First-principles data

LaRhGe [#109]
functional: r²SCAN+SOC
calculated E_g: 0.00 eV

HfGe2SiO8 [#12], neutral Hf antisite on the Ge site (Hf_Ge), 24-atom cell
functional: DFT (r2SCAN)
calculated width of the largest electronic gap close to E_F: 3.999 eV
calculated HOMO-LUMO gap: 3.999 eV

RhBiS [#198], substitutional Te on the Bi site (Te_Bi), 1 in 8
functional: hybrid DFT (HSE06)
calculated width of the largest electronic gap close to E_F: 0.856 eV
calculated HOMO-LUMO gap: 0.000 eV

ZrNb2CN2 [#164], substitutional Pb on the Zr site (Pb_Zr), 1 in 4
functional: r²SCAN+rVV10
substitution energy E_sub: 6.64 eV